Calculated properties

| crystal | symmetry | system | method | remark | result |
|---|---|---|---|---|---|
| Fr2KIBr2 | C2/m | - | r2SCAN meta-GGA | - | electron effective mass 0.35 m_0 |
| CaCdGe | P4/nmm | - | DFT (PBEsol) | - | lowest zone-center optical phonon frequency (negative if imaginary) 85.38 1/cm |
| Y2SiGeO7 | P21/m | - | MACE-MPA-0 (machine-learned potential) | - | compression modulus 103 GPa |
| Ag2ScF5 | Immm | - | PET-MAD-S 1.6 (machine-learned potential) | without LO-TO splitting | top zone-centre optical mode 516 1/cm |
| RuNi2Al3 | P4/mmm | - | DFT (PBEsol) | - | elastic constant C33 323.8 GPa; elastic constant C44 116.8 GPa; ħω_p (directional average) 5.237 eV; intraband plasma frequency ωp (E ∥ ab) 5.855 eV; Drude plasma frequency for light polarized along c 3.703 eV; orientationally averaged ρλ figure of merit 11.26 10⁻¹⁶ Ω m² |
| Ga2Al5P4Bi3 | R3m | - | r2SCAN+D3(BJ) | - | average DOS within approximately ±0.4 eV of the Fermi level 0.082 states/eV per atom |
| CuAgAl2O4 | P-3m1 | 2 + 2 superlattice | PET-OMat-S (machine-learned potential) | - | atomic volume 10.8 Å3/atom |
| Si2C3 | I-4m2 | - | DFT (PBEsol) | - | lowest zone-center optical phonon frequency (negative if imaginary) 222.7 1/cm; mean κ_lat (T = 300 K) 72.54 W m-1 K-1; κph(300 K) perpendicular to the c axis 78.45 W m-1 K-1; direction-averaged lattice contribution to the thermal conductivity at 300 K with every element isotopically pure 76.92 W m-1 K-1 |